{"formula": "TiSSe", "sg": "C2", "case": "C2 order", "xc": "PET-OMAD-S (machine-learned potential)", "average volume per atom [A^3/atom]": 26}
{"formula": "C₁₂H₉NOS₂", "sg": "P2₁/c, No. 14", "xc": "r²SCAN", "hole eff. mass (directional harmonic avg.) [m₀]": 1.916}
{"formula": "TiAlRu", "sg": "Pmma", "xc": "r²SCAN", "density of states within about 0.4 eV of the Fermi energy [states/eV per atom]": 0.604, "G_H [GPa]": 67.43, "aggregate Young's modulus Y (VRH) [GPa]": 176.2, "Poisson's ratio (Hill)": 0.306, "polycrystalline P-wave velocity [km s⁻¹]": 6.103, "isotropic aggregate V_S [km s⁻¹]": 3.224}
{"formula": "LaNi₂TaO₆", "sg": "R3, No. 146", "xc": "PBEsol", "electron band mass [m₀]": 2.64}